Calculated properties

We ran DFT (PBEsol) on ZnAuPtNi (space group No. 123) (superlattice period 1 + 1) and found that its total magnetic moment per atom is 0.08 μ_B/atom.
When W2Co5Ir5 (space group Pmma) (2 + 2 superlattice) is calculated with DFT (PBEsol) (remark: doubtful), the total magnetic moment per atom is 0.25 μ_B/atom.